Task: estimate the DFT (LDA) result for MgTaGe in P4/nmm.
Answer: electronic density of states near the Fermi level (within about 0.2 eV) 0.390 states/eV per atom

Task: estimate the vdW-DF-cx result for a (10-10) slab of Ca3Pt2In3 in P-62m (d_slab = 12.7 Å) (remark: doubtful).
Answer: electronic density of states near the Fermi level (within about 0.2 eV) 0.544 states/eV per atom

Task: estimate the MS-B86bl result for NbMnIrAl in F-43m.
Answer: electronic density of states near the Fermi level (within about 0.2 eV) 0.055 states/eV per atom

Q: What does hybrid DFT (HSE06) give for a (101) slab of HfMoN in P4/nmm (d_slab = 8.8 Å)?
A: The electronic density of states near the Fermi level (within about 0.2 eV) is 0.439 states/eV per atom.

Q: What does r2SCAN+D3(BJ) give for 1T-TaS2?
A: The electronic density of states near the Fermi level (within about 0.2 eV) is 0.509 states/eV per atom and the mean magnitude of the group velocity on the Fermi surface is 5.263 10⁵ m/s.

Q: What does r2SCAN+rVV10 give for the (110) surface of Ti2TaFe in P4/mmm (8.4 Å film)?
A: The electronic density of states near the Fermi level (within about 0.2 eV) is 0.890 states/eV per atom.

Q: What does DFT (LDA) give for a (11-20) slab of Zr2O in P-3m1 (d_slab = 6.5 Å)?
A: The electronic density of states near the Fermi level (within about 0.2 eV) is 0.798 states/eV per atom.

Q: What does DFT (r2SCAN) give for a (11-20) slab of Y2Ga2Se in R-3m (d_slab = 6.1 Å)?
A: The electronic density of states near the Fermi level (within about 0.2 eV) is 0.632 states/eV per atom.